Simulation summary

1. hexagonal NiPdGe (space group No. 189): r2SCAN meta-GGA Ge 4p orbital occupancy per atom 3.0, barycentre of the filled part of the Ge 4p band referenced to the Fermi energy -4.29 eV
2. orthorhombic Hf (hafnium) (space group No. 63): r2SCAN meta-GGA Hf 5d orbital occupancy per atom 3.1, barycentre of the filled part of the Hf 5d band referenced to the Fermi energy -1.63 eV
3. monoclinic KTlGeSe3 (space group No. 12): r2SCAN+rVV10 K 3p orbital occupancy per atom 6.0, centroid of the occupied K 3p PDOS (E_VBM = 0) -13.50 eV, Tl 6s orbital occupancy per atom 1.9, centroid of the occupied Tl 6s PDOS (E_VBM = 0) -4.17 eV, Tl 6p orbital occupancy per atom 1.0, Ge 4s orbital occupancy per atom 1.3
4. rhombohedral YRh3Si7 (space group No. 167): r2SCAN meta-GGA Y 4d orbital occupancy per atom 2.2, barycentre of the filled part of the Y 4d band referenced to the Fermi energy -4.02 eV, Rh 4d orbital occupancy per atom 8.3, barycentre of the filled part of the Rh 4d band referenced to the Fermi energy -4.32 eV, Si 3p orbital occupancy per atom 2.7, barycentre of the filled part of the Si 3p band referenced to the Fermi energy -5.05 eV
5. monoclinic AgTiVO5 (space group No. 15): r2SCAN meta-GGA Ag 4d orbital occupancy per atom 9.9, centroid of the occupied Ag 4d PDOS (E_VBM = 0) -1.26 eV, Ti 3d orbital occupancy per atom 1.9, centroid of the occupied Ti 3d PDOS (E_VBM = 0) -4.07 eV, V 3d orbital occupancy per atom 2.9, centroid of the occupied V 3d PDOS (E_VBM = 0) -4.47 eV
6. monoclinic Hf2Ti4Sn3N3 (space group No. 15): r2SCAN meta-GGA Sn 5p orbital occupancy per atom 2.8, barycentre of the filled part of the Sn 5p band referenced to the Fermi energy -3.91 eV, N 2p orbital occupancy per atom 4.1, barycentre of the filled part of the N 2p band referenced to the Fermi energy -5.78 eV
7. orthorhombic Yb2Co3Ga9 (space group No. 63): r2SCAN meta-GGA Yb 5d orbital occupancy per atom 2.3, barycentre of the filled part of the Yb 5d band referenced to the Fermi energy -3.63 eV, Yb 4f orbital occupancy per atom 13.7, barycentre of the filled part of the Yb 4f band referenced to the Fermi energy -0.34 eV, Co 3d orbital occupancy per atom 8.0, barycentre of the filled part of the Co 3d band referenced to the Fermi energy -1.46 eV
8. rhombohedral Eu4N2HBr (space group No. 166): r2SCAN meta-GGA H 1s orbital occupancy per atom 1.2, barycentre of the filled part of the H 1s band referenced to the Fermi energy -4.61 eV, Br 4p orbital occupancy per atom 5.2, barycentre of the filled part of the Br 4p band referenced to the Fermi energy -5.63 eV
9. C2H8N4O4Se (space group P-1): r2SCAN+rVV10 N 2p orbital occupancy per atom 4.1, centroid of the occupied N 2p PDOS (E_VBM = 0) -5.38 eV, Se 4p orbital occupancy per atom 2.2, centroid of the occupied Se 4p PDOS (E_VBM = 0) -4.61 eV
10. La2Rh3Ge5 (space group Ibam): r2SCAN meta-GGA La 5d orbital occupancy per atom 2.2, barycentre of the filled part of the La 5d band referenced to the Fermi energy -2.75 eV, La 4f orbital occupancy per atom 0.2, barycentre of the filled part of the La 4f band referenced to the Fermi energy -1.91 eV, Rh 4d orbital occupancy per atom 8.3, barycentre of the filled part of the Rh 4d band referenced to the Fermi energy -2.77 eV
11. RbAcSiTe4 (space group P21/m): r2SCAN+rVV10 Rb 4p orbital occupancy per atom 6.0, centroid of the occupied Rb 4p PDOS (E_VBM = 0) -11.24 eV, Ac 6d orbital occupancy per atom 1.8, Ac 5f orbital occupancy per atom 0.4, centroid of the occupied Ac 5f PDOS (E_VBM = 0) -2.94 eV, Si 3p orbital occupancy per atom 2.5
12. orthorhombic CaPtGaSn (space group No. 36): r2SCAN meta-GGA Sn 5s orbital occupancy per atom 1.4, barycentre of the filled part of the Sn 5s band referenced to the Fermi energy -7.71 eV, Sn 5p orbital occupancy per atom 3.0, barycentre of the filled part of the Sn 5p band referenced to the Fermi energy -3.22 eV
13. cubic Ba2PdCmO6 (space group No. 225): r2SCAN meta-GGA Ba 5p orbital occupancy per atom 5.9, barycentre of the filled part of the Ba 5p band referenced to the Fermi energy -11.25 eV, Pd 4d orbital occupancy per atom 7.9, barycentre of the filled part of the Pd 4d band referenced to the Fermi energy -3.75 eV, Cm 6d PDOS per atom integrated over occupied states 1.6, Cm 6d band centre vs. EF (occupied states) -3.34 eV
14. orthorhombic Ba2Pd2Sn (space group No. 71): r2SCAN meta-GGA Sn 5p orbital occupancy per atom 3.5, barycentre of the filled part of the Sn 5p band referenced to the Fermi energy -1.98 eV
15. orthorhombic Ca6GaGe2 (space group No. 71): r2SCAN meta-GGA Ga 4s orbital occupancy per atom 1.7, barycentre of the filled part of the Ga 4s band referenced to the Fermi energy -5.39 eV, Ga 4p orbital occupancy per atom 3.5, barycentre of the filled part of the Ga 4p band referenced to the Fermi energy -0.86 eV, Ge 4s orbital occupancy per atom 1.7, barycentre of the filled part of the Ge 4s band referenced to the Fermi energy -7.89 eV
16. tetragonal TiVCu4Al2 (space group No. 123): r2SCAN meta-GGA Al 3p orbital occupancy per atom 2.9, barycentre of the filled part of the Al 3p band referenced to the Fermi energy -3.72 eV